TaNb2Fe [I4/mmm] | r2SCAN | abs(m_spin) on Ta (SOC) 0.31 Bohr magnetons | abs(m_spin) on Fe (SOC) 1.97 Bohr magnetons
nickel orthotellurate [No. 14] | r²SCAN+U | abs(m_spin) on Ni (SOC) 1.68 Bohr magnetons
Mn3CoIr12 [No. 123] | r2SCAN | abs(m_spin) on Mn (SOC) 3.41 Bohr magnetons | abs(m_spin) on Co (SOC) 1.93 Bohr magnetons | total spin magnetization with SOC 0.22 μB per formula unit
CuMn2Te4 [No. 227] | r²SCAN+rVV10 | abs(m_spin) on Mn (SOC) 3.91 Bohr magnetons | total spin magnetization with SOC 7.19 μB per formula unit
CuIrF6 [No. 2] | r²SCAN+U | abs(m_spin) on Cu (SOC) 0.79 Bohr magnetons | total spin magnetization with SOC 1.82 μB per formula unit
Ba3PuRe2N8 [No. 164] | r2SCAN | abs(m_spin) on Pu (SOC) 3.36 Bohr magnetons
Sr3CaPu2N6 [C2/m] | r2SCAN | abs(m_spin) on Pu (SOC) 2.66 Bohr magnetons | total spin magnetization with SOC 5.70 μB per formula unit
NiRe2O8·4H2O [P-1] | r²SCAN+U+rVV10 | abs(m_spin) on Ni (SOC) 1.72 Bohr magnetons | total spin magnetization with SOC 2.00 μB per formula unit